| Formula | Space group | Case | Theory | Remark | Result |
|---|---|---|---|---|---|
| clean Pt(111) | - | one impact of a neutral 6.8 eV Xe atom, incident at 45° from the normal, on a line that passes 1.53 Å from Pt at the top and 1.54 Å from Pt at the top, slab at 0 K | r²SCAN molecular dynamics | one trajectory, not a mean | depth of the lowest point of the Xe trajectory below the topmost target atom (negative above it) -1.89 Å; closest approach d_min of the incident particle to any Pt atom 2.21 Å; maximum E_recoil over all Pt atoms of the slab 1.22 eV |
| SiH₂Cl₂/RuSi(110) (CsCl-type, Ru/Si-terminated) | - | - | rev-vdW-DF2 | this method missed its lab check on binding energies; some starts fell apart, so it may be short-lived | harmonic Gibbs free energy of adsorption at 10 Pa and 200 °C -0.46 eV; harmonic Gibbs free energy of adsorption at 10 Pa and 300 °C -0.21 eV; harmonic Gibbs free energy of adsorption at 10 Pa and 400 °C 0.05 eV |
| wurtzite-type AlN with lanthanum substituted on 16.7% of the cation sites | - | (0001) film at -1% biaxial strain, one quasi-random Al40La8N48 cell, uniform polarization reversal through the layered hexagonal structure | r²SCAN+rVV10 | - | mean anion travel with respect to the cation sublattice 1.259 Å; average effective charge carried by an anion during switching -2.93 e |
| non-crystalline In–Ga–Zn oxide with [In]:[Ga]:[Zn] = 4:2:3 | - | O atom (bonded to 1 In, 1 Ga and 2 Zn at 1.87 to 2.20 Å), defect-free, quenched sample 4 | LAK on r²SCAN geometries | such values missed their lab check; a learned potential made the glass; the sign means little, as η is near 1 | NQCC C_Q for ¹⁷O -2.08 MHz |
| polar orthorhombic (Pca21) HfO2 | - | (001) film at 0% biaxial strain, single domain, axis 1 the long one and 3 along the polarization as counted from fluorite | r2SCAN meta-GGA | not checked against measurements | elastic stiffness coefficient c44 (Voigt notation) 98 GPa; elastic stiffness coefficient c55 (Voigt notation) 94 GPa; elastic stiffness coefficient c66 (Voigt notation) 138 GPa |
| a stack of monoclinic HfO2(010) between TiN(001) electrodes with 7.5 more O per nm² | - | interface 2 | GGA-PBEsol | one small model of the interface; the same calculation in HSE06 failed its lab check on electron barriers | hole injection barrier from the electrode Fermi level into the oxide valence band 2.30 eV |
| gaseous Sn(OtBu)4 | - | name: tetrakis(tert-butoxo)tin | ωB97M-V without VV10//ωB97X-D3(BJ) | not checked against measurements | average static electronic dipole polarizability 36.8 Å³ |
| Al3Ti | I4/mmm | Si on Al's site, the 2b Al site, D022 structure | GGA-PBEsol | not checked against measurements | defect formation energy relative to the lowest-energy Si site at the Al-rich limit where a native defect becomes spontaneous 0.00 eV; defect formation energy relative to the lowest-energy Si site at the Ti-rich limit where a native defect becomes spontaneous 0.00 eV; relative formation energy of Si (most stable site = 0) at chemical potentials midway between the two limits 0.00 eV |
| wurtzite ZnO | P6₃mc | tantalum on the zinc site, charge +3, no free-carrier scattering, 1e20 defects/cm³ | PBEsol (partly with r²SCAN force constants) + T-matrix and Boltzmann transport | the same calculation in r2SCAN missed its lab check on dopants that give free carriers; the defect's scattering is probably a little low; the longest shear waves are probably too slow | avg. phonon-defect scattering rate (ΔIFC only, f = 0.5 THz) 0.91 ns⁻¹; avg. phonon-defect scattering rate (ΔIFC only, f = 1 THz) 12 ns⁻¹ |
| thermal ALD of molybdenum on Mo(110) with MoCl₅ as the precursor, followed by NH₃ and then H₂ | - | doses: 10 Pa for 2 s then 100 Pa for 10 s then 100 Pa for 10 s, with 5 s purges | a mean-field microkinetic model on r²SCAN+rVV10//rev-vdW-DF2 (worse than guessing on published processes) | this model missed its lab check; no growth of Mo, with solid MoCl2 favoured; that may be false, as this functional puts deposition too far uphill | net growth per cycle (GPC) of Mo at 100 °C 0.00 atoms/nm²; net growth per cycle (GPC) of Mo at 200 °C 0.00 atoms/nm² |
| tetragonal (P42/nmc) Hf0.5Zr0.5O2 with Ca on 6.25% of the cation sites and compensating vacancies on 3.12% of the O sites | - | stress-free, one quasi-random Hf15Zr15Ca2O62 cell | HSE06 hybrid DFT | not checked against measurements; the tetragonal cell is distorted, and is tetragonal only on average | calculated bandgap energy (counting any defect levels) 5.7 eV |
| the reaction Ru(cyclo[C(C(CH3)2)CHCHC(CH3)CHCH])(chd)* → Ru(chd)* + cyclo[C(C(CH3)2)CHCHC(CH3)CHCH]* on Ru(10-11) | - | chd: 1,3-cyclohexadiene | optB88-vdW//rev-vdW-DF2 | the same calculation in rev-vdW-DF2 missed its lab check; close to its periodic image, so may depend on the cell's size | transition-state energy relative to the adsorbed reactant 0.43 eV |
| pristine Si(100) with tilted dimers in a p(2×2) arrangement | - | Ge2H6 adsorbed, 1.18 nm² cell, gas at 10 Pa | transition-state theory on rev-vdW-DF2//r²SCAN+rVV10 | this method missed its lab check on desorption | base-10 logarithm of the equilibrium fractional coverage of the intact adsorbate at 250 °C, without reactions -6.1 |
| a-InGaZnO₄ cooled at a rate of 3 × 10¹² K/s | - | Ga atom (bonded to 4 O; to 5 O without the defect; 2.44 Å from the defect) at interstitial H (charge -1; as a hydroxyl; nearest metals Ga at 2.4 Å, Ga at 2.4 Å, Zn at 2.5 Å, In at 3.1 Å and In at 3.2 Å) | HSE06 on r²SCAN geometries | such values missed their lab check; a learned potential made the glass; metals trap two of the electrons, and in HSE06 such forms are almost never as stable as charge +1; includes a lasting rearrangement of the glass | ⁷¹Ga NMR quadrupolar coupling parameter C_Q 26.6 MHz |
| α-quartz SiO₂ | - | interstitial hydrogen next to sulfur on the oxygen site, charge -1, C1 symmetry, atom: the defect's H, with 1 Si as neighbours | r2SCAN meta-GGA | - | Einstein frequency along the stiffest axis (all other atoms fixed) 2206 cm⁻¹; middle principal Einstein frequency of the atom with the rest of the lattice held fixed 1127 cm⁻¹; single-atom vibrational frequency in the softest direction with all other atoms frozen 1053 cm⁻¹ |
| gaseous AlCl(NH3)⁺ | - | doublet, cation of: amminechloroaluminium | ωB97X-D3(BJ) | - | zero-point energy 1.106 eV; lowest normal-mode frequency (harmonic) 59 cm⁻¹; highest harmonic vibrational frequency 3535 cm⁻¹ |
| NH₂/NH-terminated amorphous Si₃N₄ (4.3 NH₂/nm², 4.3 NH/nm²) | - | MoCl5 adsorbed on a full inhibitor layer of dichlorodimethylsilane (bound by SiMe2Cl2 + H* → SiC2H6Cl* + HCl; 2.6 per nm²), 1.16 nm² cell | transition-state theory on HSE06-D3(BJ)//r²SCAN+rVV10 | not checked against measurements; its electronic state is in doubt; one patch of a glass that a learned potential made; the slab has a lower form; with estimated vibrations | decadic logarithm of the molecular desorption rate constant in s⁻¹ at 250 °C 12.3 |
| the reaction Ti(NH2)I2* → TiI2* + NH2* on N/Ti-terminated TiN(100) | - | - | harmonic transition-state theory on optB88-vdW//rev-vdW-DF2 | the same calculation in rev-vdW-DF2 missed its lab check on barriers | log10(k_1/s⁻¹), forward step, T = 200 °C -1.8; log10(k_1/s⁻¹), forward step, T = 300 °C 0.7; log10(k_1/s⁻¹), forward step, T = 400 °C 2.5; log10 of the backward rate constant in site⁻¹ s⁻¹ at 300 °C and unit coverages 10.6 |
| α-Al₂O₃ | - | iron on the aluminum site, in its lowest form at each charge | DD-r²SCAN | the supercell may bias an open shell's anisotropy; not checked against measurements | biaxial strain coefficient of the formation energy, (001) plane, tensile strain positive, charge state q = 0 -125 meV/%; formation energy change per unit tensile strain under [100] uniaxial stress, defect charge 0 -44 meV/% |
| a 5-atom Ta cluster on bare TaC(100) | - | unreacted with the surface | r²SCAN+rVV10 | this method missed its lab check | energy of the heaped or upright form less the flat-lying form -0.04 eV |
| the aqueous cleavage of the Si-O bond of Si(OH)2F-OSiH3 (a cluster model of SiO2) by NH2OH (by its O) | - | 3 further explicit waters, etchant at 1 mol/L, an alternative to the lowest path found, associative path | DLPNO-CCSD(T)/CBS//B3LYP-D4 plus ωB97M-V/SMD solvation | this method missed its lab check | overall free-energy barrier ΔG‡ (25 °C, largest climb from the reactants or any earlier minimum) 89.1 kJ mol⁻¹ |
| *CCO → *C2 + *O over W(110) | - | - | optB88-vdW//rev-vdW-DF2 | not checked against measurements | reaction energy with each species adsorbed separately -2.31 eV |
| non-crystalline In–Ga–Zn oxide with [In]:[Ga]:[Zn] = 1:3:2 | - | O atom (bonded to 1 In, 2 Ga and 1 Zn; 3.75 Å from the defect) at an O vacancy holding one H (charge -1; as H on metal; the missing O was bonded to 2 In, 1 Ga and 1 Zn; nearest metals In at 2.0 Å, In at 2.2 Å, Ga at 2.2 Å, Zn at 2.3 Å and Ga at 3.5 Å) | r2SCAN meta-GGA | not checked against measurements; a learned potential made the glass; metals trap two of the electrons, and in HSE06 such forms are almost never as stable as charge +1; without the cell's charged background, about 0.2 eV higher per unit of positive charge; with the core hole its sign may differ | initial-state O 1s core-level shift (CLS) from the mean O binding energy in the defect-free film 0.09 eV; initial-state O 1s core-level binding energy shift relative to the same atom in the defect-free structure -0.13 eV |
| bixbyite In₂O₃ | Ia-3 | oxygen self-interstitial next to the oxygen self-interstitial, charge +1, spin 1/2, about C1 symmetry, nucleus: O with 1 O at 1.33 Å and 2 In at 2.23 to 2.28 Å, 1.33 Å from the atom with the most spin | r²SCAN on HSE06 geometries | in a test radical the isotropic part was over 25% off the all-electron value | isotropic ¹⁷O hyperfine constant A_iso -42.4 MHz; anisotropic ¹⁷O hyperfine coupling constant b (A∥ = a + 2b) -57.5 MHz |